Calculated properties

Crystal  Theory  Result
polar orthorhombic ZrO₂(210) on wurtzite-derived Zn₂PN₃(100)  r2SCAN+rVV10 with HSE06 band edges  ΔEv (ZrO₂ relative to Zn₂PN₃) -1.59 eV; ΔEc (ZrO₂ relative to Zn₂PN₃) -0.30 eV
P21/m TiS3(001) on P42/mnm MgF2(100)  r2SCAN+rVV10 with HSE06 band edges  ΔEv (TiS₃ relative to MgF₂) 5.86 eV; ΔEc (TiS₃ relative to MgF₂) -2.69 eV
Pnma CaTiO3(010) on C2/c BiO2(100)  r2SCAN+rVV10 with HSE06 band edges  ΔEv (CaTiO₃ relative to BiO₂) 0.14 eV; ΔEc (CaTiO₃ relative to BiO₂) 1.76 eV
orthorhombic PdSe₂(001) on orthorhombic LaOS(201)  r2SCAN+rVV10 with HSE06 band edges  ΔEv (PdSe₂ relative to LaOS) -0.05 eV